DFT results

We ran PET-OMat-S (machine-learned potential) on the (001) face of nickel sulfide (Ni4S) in P-42_1c, #114 (d_slab = 7.5 Å) and found that its surface energy is 1.70 J/m². We ran BLYP on a zinc atom occupying a gold lattice site (Zn_Au) in HfAuIn intermetallic in Cmcm, #63 (site fraction 1/10) (remark: doubtful: it includes the strain energy of another functional's geometry) and found that its substitution energy is 0.89 eV. We ran LDA on a (110) film of SrCaPtAu (about 8 Å thick) and found that its calculated band gap is 0.00 eV. We ran sX-LDA on the (11-20) face of cesium strontium bromide (CsSrBr3) in R-3, #148 (d_slab = 8.1 Å) and found that its calculated band gap is 4.89 eV.